Computed values

With r²SCAN+D3(BJ), we obtain for ZrTi₂SnS₈ (P2/m, monoclinic) (biaxial ε∥ = -0.75%, (001) plane) a calculated band gap of 0.28 eV.

With PET-OMat-S (machine-learned potential), we obtain for Zn₃HgS₄ (P4̄3m, cubic) a formation energy of -0.63 eV per atom.